Crystal & Space group & Case & Theory & Remark & Result \\
\hline
α-quartz SiO2 & P3221 & C on O's site next to interstitial Li, net spin 0 μB at charge +3 and 1 μB at charge +2 & HISS & the same atoms are lower as another defect; one charge is never the lowest (negative U); the pair isn't bound at some charges; an unsure charge correction; such values missed their lab check & structural relaxation energy of the q = +3 state from the atomic positions of the q = +2 state 1.54 eV; Huang–Rhys factor for lattice relaxation after the charge-state change +2 → +3, evaluated in charge state +3 22; effective phonon frequency ħΩ for charge state +3 in the +3/+2 configuration coordinate diagram 62 meV; structural relaxation energy of the q = +2 state from the atomic positions of the q = +3 state 1.58 eV; Huang–Rhys factor for lattice relaxation after the charge-state change +3 → +2, evaluated in charge state +2 22; effective phonon frequency ħΩ for charge state +2 in the +3/+2 configuration coordinate diagram 66 meV \\
Si₂N₂O & - & oxygen recoil atom, sinoite, lattice axes ordered c < b < a, site with 2 bonds to Si, 200-atom cell, 0 K, primary knock-on directed roughly 3° off [001], 79° from the nearest bond direction, line passing 0.2 Å from the O atom 4.8 Å ahead, single MD trajectory, recoil energy 17.2 eV & r²SCAN molecular dynamics & - & final number of nitrogen vacancies (V_N) 0.00; final number of oxygen vacancies (V_O) 1; final number of silicon vacancies (V_Si) 0.00; total number of atoms left in interstitial, off-lattice or antisite positions 1; like-atom replacement count 1; final displacement of the primary knock-on atom 4.6 angstrom \\
HfZrO₄ & Pc, no. 7 & complex formed by Sc replacing Hf and Al replacing Zr, polar orthorhombic phase, Hf and Zr in alternate (001) planes, charge -1, spin 1/2, about C1 symmetry, nucleus: Zr with 7 O at 2.01 to 2.41 Å, 2.41 Å from the atom with the most spin & PBEsol on HSE06 geometries & this charge is never the stable one; the isotropic part lacks core polarization & ⁹¹Zr anisotropic hyperfine coupling constant b (A∥ = a + 2b) 0.21 MHz \\
the gas-phase protolysis PtF6 + CH3CH2OH → Pt(CH3CH2O)F5 + HF & - & - & ωB97M-V//ωB97X-D3(BJ) & this method missed its lab check on transition metals' reaction enthalpies; strong spin-orbit coupling is left out & ΔrH(298 K) -172.3 kJ mol⁻¹; reaction Gibbs energy ΔrG at 100 °C and 1 bar -171.5 kJ mol⁻¹; reaction Gibbs energy ΔrG at 200 °C and 1 bar -171.1 kJ mol⁻¹; reaction Gibbs energy ΔrG at 300 °C and 1 bar -170.9 kJ mol⁻¹; reaction Gibbs energy ΔrG at 400 °C and 1 bar -170.8 kJ mol⁻¹ \\
gas-phase reaction of IrH(CO)₃ with HI giving the oxidative-addition product IrH₂I(CO)₃ & - & - & PBE0-D3(BJ)//ωB97X-D3(BJ) & the same calculation in ωB97M-V missed its lab check on transition metals' reaction enthalpies; the path may end in a higher isomer of the product & ΔrH(298 K) -134.3 kJ mol⁻¹ \\
hydroxylated alpha-Al₂O₃ (0001) carrying 15.3 × 10¹⁴ bridging OH/cm² & - & band of the bend of OH bonded to two Al and Ti (mixed with the bend of OH bonded to two Al; the 4th highest in wavenumber of 4 such; one mode per cell) at the reacting site after the step O-SiMe3* + TiCl4 → O-TiCl3* + SiMe3Cl (earlier: SiMe3(NMe2) binds at O-H and loses NMe2 as HNMe2), supercell cross-section 1.4 nm² & DFT-PBEsol & such values missed their lab check in r2SCAN+rVV10; the product may have lower forms & ω_harm 848 1/cm \\
a shorted capacitor of polar (Pca21) Hf0.5Zr0.5O2 (111) between Pt(111) electrodes & - & 6 cation planes thick, ordered alloy, fcc Pt strained to fit the film, abrupt single-domain model, polarization counted from cubic fluorite, with Ta in place of all the outermost cations and 1/2 O added for each outermost cation at its top interface, polarized toward the top interface, at the interface that the polarization points away from & r²SCAN+rVV10 & not checked against measurements; an electrode reconstructed & d_int (last cation plane of the film to first plane of the electrode) 3.01 angstrom; electrode rumpling (first atomic layer) 0.17 angstrom; net charge of the nearer electrode half by Bader partitioning, normalised to interface area 0.20 e/nm²; mean Bader charge on the outermost oxygen atoms of the film -1.21 e; greatest out-of-plane protrusion of the film's O atoms past its interfacial cation layer 1.07 angstrom \\
reactant complex of the gas-phase ligand exchange Hf(N(CH3)2)3Cp + Zn(C2H5)2 → Hf(N(CH3)2)2(C2H5)Cp + Zn(N(CH3)2)(C2H5) & - & spin-zero state & ωB97X-D3(BJ) & - & r(Zn–N) for the bond made in the reaction 2.39 angstrom; Mayer bond index of the Zn-N bond that the reaction creates 0.18 \\
Si-site As at the coincidence heterointerface of NiSi₂(111) (Si termination) with TaN(0001) (WC prototype, Ta termination) & - & area per solute 0.88 nm², supercell with 7:12 surface cells, rotation angle 10.9°, in-plane strains in TaN of -1% and -1% & DFT (r2SCAN) & this method missed its lab check; an idealized interface, with no sites tried inside the TaN; the host has moments that may be an artifact; the conductor would break within itself first & ΔW_sep per solute atom (Rice-Wang), solute on the NiSi₂ fracture surface, negative for embrittlement -0.77 eV; change in interfacial work of separation ΔW_sep per area, solute on the NiSi₂ side after fracture -0.14 J m⁻² \\
ligand redistribution RuOF₄(g) + SiH(CH₃)₃(g) → RuH(O)F₃(g) + SiF(CH₃)₃(g) & - & - & PW6B95-D3(BJ)//ωB97X-D3(BJ) & not checked against measurements; a species has a lower, rearranged form & ΔrH(298 K) -188.5 kJ mol⁻¹ \\
InGaZnO₄ & - & oxygen recoil atom, layered Ga/Zn-ordered structure (b < a < c), PKA bonded to 1 Ga and 3 In, 182-atom supercell at 0 K, recoil along [1 -0.25 -0.31], 65° from aiming at a bonded neighbour, passing 0.7 Å from the O atom 4.5 Å ahead, one trajectory after a 13.1 eV recoil & RPBE on r²SCAN geometries & not checked against measurements; may depend on the k-points and the cell's size & E_stored (relaxed defect configuration) 5.88 eV \\
AlN(101̄0) (clean surface) & - & Al atom (bonded to 2 C, and to N of the surface) of intact adsorbed AlEt3, adsorption density 1.08 nm⁻² & PBEsol ΔSCF on r²SCAN+rVV10 geometries & its lab check passed, but had no case like this; partly dissociated, with a bond stretched by over 18%; its calibration, in a metal, may not carry over; at best metastable, as a reacted form is lower & EB(Al 2p3/2) (adsorbate-free surface E_vac = 0, calibrated to one experimental line) 78.07 eV \\